{"formula": "C", "sg": "Fd-3m", "case": "under a constant hydrostatic tension of 2 GPa, in shear on (111) along [11-2], other stresses relaxed, stress and strain counted from the hydrostatic state", "xc": "r²SCAN", "bond length d of the most stretched C–C pair at a shear strain of 32.4% [angstrom]": 1.722}